Computed values

Within PBE0-D3(BJ) on r²SCAN+rVV10 geometries, the reaction B-N + HF → B-F + H-N of one molecule with one B-N bond in amorphous SiBCN with 8 at.% H (Si28B24N54C8H10 model) (at one 1.43 Å bond picked as typical, with the attacked B bonded to 3 N, and the leaving N to 3 B at angles of 111° and 123° to the bond) (remark: the glass is a bond-switching model; this glass's gap and easiest reactions may be those of defects) is found to have a calculated gap of the cell at Γ (before the molecule comes) of 4.09 eV and a calculated gap of the cell at Γ (with the molecule beside it, before it reacts) of 4.11 eV.

The reaction Si-N + HF → Si-F + H-N of one molecule with one Si-N bond in amorphous hydrogenated silicon-rich nitride (SiN:H) with 13 atomic percent hydrogen (simulation cell Si52N56H16) (at one 1.75 Å bond picked as typical, with the attacked Si bonded to 1 H and 3 N, and the leaving N to 3 Si at angles of 108° and 125° to the bond) was studied in r²SCAN+rVV10 (remark: the glass is a bond-switching model), where its calculated gap of the cell at Γ (before the molecule comes) equals 2.51 eV and its calculated gap of the cell at Γ (with the molecule beside it, before it reacts) equals 2.51 eV.

The reaction Si-O + H2O → Si-OH + H-O of one molecule with one Si-O bond in Y2Si2O7 with an amorphous structure (at one 1.62 Å bond picked for a low transition state, with the attacked Si bonded to 4 O, and the leaving O to 1 Si and 2 Y at angles of 94° and 126° to the bond) was studied in PBE0-D3(BJ) on r²SCAN+rVV10 geometries (remark: a learned potential made the glass; the attacked bond doesn't fully break), where its calculated gap of the cell at Γ (at the transition state) equals 6.53 eV and its calculated gap of the cell at Γ (in the product) equals 6.59 eV.

The reaction B-O + HCl → B-Cl + H-O of one molecule with one B-O bond in amorphous Si28B6P4O75 (BPSG, 3 B : 2 P : 14 Si) (at one 1.37 Å bond picked for a low transition state, with the attacked B bonded to 3 O, and the leaving O to 1 B and 1 Si at an angle of 127° to the bond) was studied in PBE0-D3(BJ) on r²SCAN+rVV10 geometries (remark: the glass is a bond-switching model), where its calculated gap of the cell at Γ (before the molecule comes) equals 7.81 eV and its calculated gap of the cell at Γ (with the molecule beside it, before it reacts) equals 7.80 eV.

Within r²SCAN+rVV10, the reaction Zr-O + H2O → Zr-OH + H-O of one molecule with one Zr-O bond in Zr2Al2O7 with an amorphous structure (at one 2.06 Å bond picked as typical, with the attacked Zr bonded to 8 O, and the leaving O to 3 Zr at angles of 111° and 121° to the bond) (remark: a learned potential made the glass) is found to have a calculated gap of the cell at Γ (before the molecule comes) of 3.92 eV and a calculated gap of the cell at Γ (with the molecule beside it, before it reacts) of 3.86 eV.

Within PBE0-D3(BJ) on r²SCAN+rVV10 geometries, the reaction Si-O + HF → Si-F + H-O of one molecule with one Si-O bond in Si2N2O with an amorphous structure (at one 1.68 Å bond picked for a low product, with the attacked Si bonded to 3 O and 1 N, and the leaving O to 2 Si at an angle of 89° to the bond) (remark: a learned potential made the glass) is found to have a calculated gap of the cell at Γ (before the molecule comes) of 4.96 eV.

Within PBE0-D3(BJ) on r²SCAN+rVV10 geometries, the reaction Si-N + HCl → Si-Cl + H-N of one molecule with one Si-N bond in Si3N4 with an amorphous structure (at one 1.8 Å bond picked as typical, with the attacked Si bonded to 4 N, and the leaving N to 3 Si at angles of 100° and 135° to the bond) (remark: a learned potential made the glass; the molecule splits at another bond first) is found to have a calculated gap of the cell at Γ (in the product) of 5.34 eV.

The reaction Si-Si + HF → Si-F + H-Si of one molecule with one Si-Si bond in a-SiC:H with 42 at.% H (modeled as Si40C44H60) (at one 2.48 Å bond picked as typical, with the attacked Si bonded to 3 C and 1 Si, and the leaving Si to 3 C and 1 Si at angles of 99°, 107° and 110° to the bond) was studied in PBE0-D3(BJ) on r²SCAN+rVV10 geometries (remark: the glass is a bond-switching model), where its calculated gap of the cell at Γ (before the molecule comes) equals 4.32 eV, its calculated gap of the cell at Γ (with the molecule beside it, before it reacts) equals 4.32 eV and its calculated gap of the cell at Γ (in the product) equals 4.45 eV.

Within r²SCAN+rVV10, the reaction Ti-O + H2 → Ti-H + H-O of one molecule with one Ti-O bond in TiO2 with an amorphous structure (at one 1.82 Å bond picked for a low product, with the attacked Ti bonded to 5 O, and the leaving O to 2 Ti at an angle of 146° to the bond) (remark: a learned potential made the glass; reducing the cations instead may be far more favourable; the attacked bond doesn't fully break) is found to have a calculated gap of the cell at Γ (at the transition state) of 2.77 eV and a calculated gap of the cell at Γ (in the product) of 2.92 eV.

Within PBE0-D3(BJ) on r²SCAN+rVV10 geometries, the reaction Si-CH3 + H2O → Si-OH + CH4 of one molecule with one Si-CH3 bond in Si30C10O55H30 model of organosilicate glass (SiCOH) with a methyl-to-silicon ratio of 1:3 (at one 1.83 Å bond picked for a low transition state, with the attacked Si bonded to 3 O and 1 C, and the leaving C to 3 H and 1 Si at angles of 110°, 111° and 112° to the bond) (remark: the glass is a bond-switching model) is found to have a calculated gap of the cell at Γ (before the molecule comes) of 8.00 eV, a calculated gap of the cell at Γ (with the molecule beside it, before it reacts) of 7.61 eV, a calculated gap of the cell at Γ (at the transition state) of 6.94 eV and a calculated gap of the cell at Γ (in the product) of 8.05 eV.

The reaction Si-O + HF → Si-F + H-O of one molecule with one Si-O bond in a-SiO2 after densification (at one 1.65 Å bond picked for a low transition state, with the attacked Si bonded to 4 O, and the leaving O to 2 Si at an angle of 124° to the bond) was studied in PBE0-D3(BJ) on r²SCAN+rVV10 geometries (remark: the glass is a bond-switching model), where its calculated gap of the cell at Γ (before the molecule comes) equals 8.19 eV, its calculated gap of the cell at Γ (with the molecule beside it, before it reacts) equals 7.93 eV, its calculated gap of the cell at Γ (at the transition state) equals 8.21 eV and its calculated gap of the cell at Γ (in the product) equals 8.07 eV.

Within PBE0-D3(BJ) on r²SCAN+rVV10 geometries, the reaction Si-F + NH3 → Si-NH2 + HF of one molecule with one Si-F bond in amorphous fluorinated silicon oxide (SiOF) with 7 at.% fluorine (simulation cell Si36F8O68) (at one 1.58 Å bond picked as typical, with the attacked Si bonded to F at 1.58, O at 1.61, O at 1.61 and O at 1.61 Å, and the leaving F to 1 Si) (remark: the glass is a bond-switching model) is found to have a calculated gap of the cell at Γ (before the molecule comes) of 8.46 eV, a calculated gap of the cell at Γ (with the molecule beside it, before it reacts) of 8.09 eV, a calculated gap of the cell at Γ (at the transition state) of 7.92 eV and a calculated gap of the cell at Γ (in the product) of 6.78 eV.